Crystal, Space group, Case, Theory, Density of electronic states g(E) within roughly 0.4 eV on either side of the Fermi level [states/eV per atom]
Ag4LaCa2Ba, "R-3m, no. 166", "K_Ba, 1 in 4", r2SCAN, 0.670